First-principles data

AlCr2ScO6 (R3) / rev-vdW-DF2+U / largest on-site spin moment 2.974 Bohr magnetons
NiCsBr3(11-20) (P6_3/mmc), 7.4 Å slab / r²SCAN+rVV10 / largest on-site spin moment 1.557 Bohr magnetons